Computed values

GaAlSc2N4 in Pm, 2/2 superlattice
functional: DFT-r2SCAN
ΔEf: -1.50 eV atom⁻¹

Ba3SrCa4Sn4 in Pm
functional: DFT-r2SCAN
unit-cell edge length a: 8.789 Å
length of lattice vector b: 5.283 Å
c-axis lattice parameter: 9.670 Å
mass density: 4.197 g/cm^3
⟨dNN⟩: 3.350 Å
cell angle beta (conventional cell): 90.22 deg

germanium phosphide, freestanding sheet, parallel bilayer, P-on-Ge stacking
functional: HISS
ionization potential (IP): 5.94 eV

Ni3PdCo2 in P3m1
functional: PET-OMat-S (machine-learned potential)
Voigt–Reuss–Hill shear modulus: 87.58 GPa
Hill-averaged Young's modulus: 226.9 GPa
C11: 332.2 GPa
C12: 131.6 GPa
C13: 98.19 GPa
C33: 344.6 GPa

Ag2SiTeSe2 in Cmc2_1
functional: DFT (LDA)
ΔEf: -0.13 eV atom⁻¹

ZnAuPtPd in P4/mmm, 1/1 superlattice
functional: DFT-PBEsol
ΔEf: -0.29 eV atom⁻¹

SiGeS4 in P-3m1, 1 + 1 superlattice
functional: HSE06+D3
mass density: 3.312 g/cm^3
⟨dNN⟩: 2.338 Å
unit-cell edge length a: 3.323 Å
c-axis lattice parameter: 12.00 Å
mean Si–neighbor distance (6 nearest neighbors): 2.310 Å
mean Ge–neighbor distance (6 nearest neighbors): 2.367 Å

PdCoHf2 in Amm2
functional: DFT (LDA)
density of electronic states g(E) within roughly 0.4 eV on either side of the Fermi level: 0.734 states/eV per atom

CdMgSe2 in I-42d
functional: DFT-HSE06
ΔEf: -1.08 eV atom⁻¹

Ga2ZnIr4Fe in P4/mmm
functional: DFT-PBEsol
ΔEf: -0.29 eV atom⁻¹

HgGeSb2 in I-42d
functional: BLYP
density of electronic states g(E) within roughly 0.4 eV on either side of the Fermi level: 0.115 states/eV per atom

PdRhLaSbAs in P4/nmm
functional: DFT-r2SCAN
atomic volume: 20.7 Å³ per atom

Ru6Al5Ge in Cmmm
functional: MACE-MPA-0 (machine-learned potential)
Debye characteristic temperature from elastic data: 536.4 K

ZrTa3Al2 in Fmm2
functional: DFT-r2SCAN
density of electronic states g(E) within roughly 0.4 eV on either side of the Fermi level: 0.498 states/eV per atom

nickel monocarbide in Cmcm
functional: PET-OMat-S (machine-learned potential)
ΔEf: 0.55 eV atom⁻¹

In2Ca2S5, freestanding sheet, parallel bilayer, S-on-In stacking
functional: HSE06+D3
ionization potential (IP): 6.25 eV